First-principles data

bcc Sr, r2SCAN structure
functional: HSE
average Fermi velocity: 4.40 ×10⁵ m/s

gaseous Ge(SH)3, name: tris(sulfanyl)germanium
functional: binary-encounter-Bethe (BEB) theory on Hartree-Fock orbitals with an ωB97M-V threshold
remark: not checked against measurements
maximum total electron-impact ionization cross section: 15.2 Å²
electron impact energy at maximum σ_ion: 60 eV

a bilayer of α-In2Se3-type In2S3 (fourfold side down) sliding from AbBcA BaAcB to AbBcA CbBaC stacking, sites lettered from the bottom, anions in capitals
functional: LDA
remark: not checked against measurements; a layer's own planes slip at some shifts, so it may keep its form only by symmetry
in-plane lattice constant held at the single-layer value: 3.824 Å

near-interface hydrogen interstitial in SiO2/Si(001) model 2, 5.3 Å into the amorphous SiO2 from interface 1, bonded to 1 O at charge +1, bonded to 1 Si at charge -1
functional: HSE
remark: one site in one model; a metastable level; its depth differs with its charge; this method missed its lab check; includes rebonding
ΔQ (0/-1): 8.9 amu^½ Å

Rh (Fm-3m), freestanding 0.67 nm (110) film, 5 atomic layers, with 9.8 O atoms/nm² adsorbed in an ordered layer on the top face
functional: RPBE on rescaled r2SCAN geometries
remark: functionals differ widely on its moments
maximum atomic magnetic moment: 0.00 μ_B

gas-phase reaction WBr5 → WBr4 + Br
functional: rev-vdW-DF2//PBE0-D3(BJ)
remark: not checked against measurements; spin-orbit coupling is treated only roughly
ΔrH(298 K): 231.5 kJ/mol

β-Si3N4(0001) surface with 6.0 NH2/nm² and 6.0 NH/nm², recoil ejection of Si(NH2) from the surface, kick along the outward normal to the group Si(NH2) as a whole, which has 3 Si-N bonds to the surface and whose Si lies 2.27 Å below the highest atom, 1.50 nm² cell at 0 K
functional: r2SCAN+rVV10 on r2SCAN geometries
remark: not checked against measurements
energy to remove a neutral Si(NH2) fragment to infinity without any relaxation: 13.03 eV

reaction [Mn(H2O)6]²⁺ ⇌ [Mn(OH)(H2O)5]⁺ + H⁺ in aqueous solution
functional: r2SCAN-D4/SMD//B3LYP-D4 with 12 explicit outer waters
remark: the same calculation in ωB97M-V/SMD missed its lab check; the method's mean absolute error on like measurements is 2.6 log units
pKa (25 °C): 5.0

the reaction AlH(CH3)2I* → AlH(CH3)I* + CH3* on Al/Sc-terminated Al3Sc(111)
functional: RPBE//rev-vdW-DF2
remark: only an estimate, as no saddle converged; further bonds break past the saddle
intrinsic activation energy of the surface step, from the adsorbed reactant: 1.05 eV

H interstitial in an amorphous In-Zn mixed oxide (In:Zn = 1:5 by moles of metal), 150-atom sample no. 6, Fermi level at the conduction band minimum, against ½H2
functional: r²SCAN
remark: a learned potential made the glass; not checked against measurements; the trap may ionise in a larger cell; includes a lasting rearrangement of the glass
formation energy of the charge -1 defect at its most stable site as an OH group with two electrons trapped alongside: 0.71 eV

gas-phase dissociation Al(allyl)Me2 → Al(allyl)Me + CH3
functional: CCSD(T)//ωB97X-D3(BJ)
remark: not checked against measurements
bond dissociation energy at 0 K: 3.42 eV

strained H:Si(001)-2×1 (ε∥ = −3.0%), neutral Pb atom on Si's site, 2.22 nm² cell
functional: HSE06-D3(BJ)//r2SCAN+rVV10
remark: its k-points omit Γ, so the gap may be too wide
theoretical gap of the thin slab with its surface states (with Pb in the fourth atomic layer (between the dimer rows)): 1.52 eV
highest occupied level of the slab (with Pb in the fourth atomic layer (between the dimer rows), relative to vacuum): -5.09 eV
lowest unoccupied level of the slab (with Pb in the fourth atomic layer (between the dimer rows), relative to vacuum): -3.57 eV
theoretical gap of the thin slab with its surface states (with Pb in the fourth atomic layer (under a dimer row)): 1.52 eV
highest occupied level of the slab (with Pb in the fourth atomic layer (under a dimer row), relative to vacuum): -5.09 eV
lowest unoccupied level of the slab (with Pb in the fourth atomic layer (under a dimer row), relative to vacuum): -3.57 eV

interstitial N in the subsurface of Al-terminated θ-CuAl2(001), 1.4 N atoms/nm², most stable site up to 2.15 Å deep
functional: RPBE on rescaled rev-vdW-DF2 geometries
remark: the same calculation in rev-vdW-DF2 missed its lab check on pure metals
energy of absorption per N atom from NH3 gas with release of 3/2 H2 gas (negative if exothermic): 0.74 eV
energy relative to adsorbed N: 0.92 eV

a-SiO2 with a surface OH coverage of 4.1 per nm², reaction O-H* + WF6 → O-WF5* + HF at a full inhibitor layer of acetic acid (bound by AcOH + OH* → C2H3O2* + H2O; 3.4 per nm²), less one molecule per cell,, 1.45 nm² cell, gas at 10 Pa
functional: transition-state theory on rev-vdW-DF2//r2SCAN+rVV10
remark: not checked against measurements; one patch of a glass that a learned potential made; the slab has a lower form; with estimated vibrations
activation energy of the reaction from the adsorbed state, from the local Arrhenius slope at 400 °C: 0.78 eV
log10[k(400 °C)/s⁻¹] for the adsorbed precursor state reacting: 6.1
log10(k_rev/s⁻¹) at 400 °C: 6.2
log10 of the reaction probability per surface collision at 400 °C: -8.6

(001)-oriented polar orthorhombic Hf0.5Zr0.5O2 (space group Pca2_1) between short-circuited titanium-terminated TiN(111) electrodes, 8 cation planes thick, ordered alloy, at -1% biaxial strain, rock-salt TiN strained to fit the film, abrupt single-domain model, polarization counted from cubic fluorite, at the interface that the polarization points away from
functional: r2SCAN+rVV10
remark: not checked against measurements
number of contacts from film Hf to electrode Ti, normalized by interface area: 14.2 per nm²
minimum Hf(film)–Ti(electrode) interatomic distance d_min: 2.93 Å
average Hf(film)–Ti(electrode) contact distance: 3.46 Å

GaAs (F-43m), missing arsenic atom in the arsenic-terminated core of the 90° Shockley partial, Burgers vector 1/6⟨112⟩, line along ⟨110⟩, glide plane (111), core structure: glide set, with the double-period reconstruction, one defect per 16.0 Å of line
functional: dielectric-dependent r2SCAN hybrid on r2SCAN geometries
remark: the same calculation in r2SCAN missed its lab check in Si; includes the potential of a charged line, which depends on the cell; a neighbour fills the vacancy at the core or in the bulk
defect–dislocation interaction energy at EF = Eg/2 above the VBM, attraction counted as positive, charge -1 at the core and +1 in bulk: 2.44 eV

gaseous TaBr⁺, quartet, cation of: tantalum monobromide
functional: ωB97X-D3(BJ)
zero-point energy correction: 0.020 eV
harmonic wave number ν̃_harm: 324 cm⁻¹

decomposition step of surface-bound cyclic CCHCH(O)CH2CH2CH to cyclic CCCH2CH2CH(O)CH plus adsorbed H on W(110)
functional: harmonic transition-state theory on optB88-vdW//rev-vdW-DF2
remark: the same calculation in rev-vdW-DF2 missed its lab check on barriers
base-10 logarithm of the forward reaction rate constant in s⁻¹ at 200 °C: 10.3
base-10 logarithm of the forward reaction rate constant in s⁻¹ at 300 °C: 10.8
base-10 logarithm of the forward reaction rate constant in s⁻¹ at 400 °C: 11.2
log10 of the reverse reaction rate per site in s⁻¹ at unit coverages and 300 °C: 2.5

reaction Ni(tmeda)Cl2* + SiI3* → Ni(tmeda)Cl* + SiClI3* on Ni/Si-terminated NiSi(111), tmeda: tetramethylethylenediamine
functional: optB88-vdW//rev-vdW-DF2
remark: this method puts whole depositions too far uphill
ΔrE for separately adsorbed species: -0.24 eV

TiO2(001) (anatase, hydroxylated, terminal OH at 4.7 nm⁻²), Cl atom (in Cl3Ti; bonded to Ti; one of 2 alike) of the adsorbed product of the step O-H* + TiCl4 → O-TiCl3* + HCl, coverage 0.78 per nm²
functional: r2SCAN on r2SCAN+rVV10 geometries
remark: the real surface's full reconstruction is left out; the product may have lower forms
Bader atomic charge q(Cl) in the electronic ground state: -0.57 e
Bader atomic charge q(Cl) in the core-hole final state, hole charge counted: 0.09 e
screening electrons gained by the adsorbate with the core hole (Bader count, which overstates charge transfer): 0.24
difference between the highest and lowest initial-state Cl 2p3/2 shifts of like atoms: 0.19 eV

the reaction CHCCHCCCHCHO* → CHCCHCCCHCO* + H* on Ru(10-11)
functional: optB88-vdW//rev-vdW-DF2
remark: the same calculation in rev-vdW-DF2 missed its lab check
intrinsic activation energy of the surface step, from the adsorbed reactant: 0.20 eV
transition-state energy referenced to the vapor-phase reactant: -7.02 eV

reaction Mo((CH3)3CN)2Cl2* → Mo(CH3C(CH2)(CH3)N)((CH3)3CN)Cl2* + H* on Mo(110)
functional: harmonic transition-state theory on RPBE//rev-vdW-DF2
remark: it probably has a faster way to split
base-10 logarithm of the forward reaction rate constant in s⁻¹ at 200 °C: 5.3
base-10 logarithm of the forward reaction rate constant in s⁻¹ at 300 °C: 6.6
base-10 logarithm of the forward reaction rate constant in s⁻¹ at 400 °C: 7.6
log10 of the reverse reaction rate per site in s⁻¹ at unit coverages and 300 °C: 5.7
log10 of the reaction probability per gas-surface collision at 300 °C: 0.0

reaction Ti(CH3CH(CH3)O)3(CH3C(CH3)O)* → Ti(CH3CH(CH3)O)3* + CH3C(CH3)O* on N/Ti-terminated TiN(100)
functional: harmonic transition-state theory on RPBE//rev-vdW-DF2
base-10 logarithm of the forward reaction rate constant in s⁻¹ at 200 °C: 5.7
base-10 logarithm of the forward reaction rate constant in s⁻¹ at 300 °C: 7.6
base-10 logarithm of the forward reaction rate constant in s⁻¹ at 400 °C: 8.9
log10 of the reverse reaction rate per site in s⁻¹ at unit coverages and 300 °C: 6.1

polar orthorhombic (Pca21) Hf0.5Zr0.5O2 with Sc on 6.25% of the cation sites and compensating vacancies on 1.56% of the O sites, (111) film at +2% biaxial strain, one quasi-random Hf15Zr15Sc2O63 cell
functional: GGA-PBEsol
remark: not checked against measurements
unit-cell dimension a: 5.275 Å
lattice parameter b: 5.071 Å
lattice constant c: 5.104 Å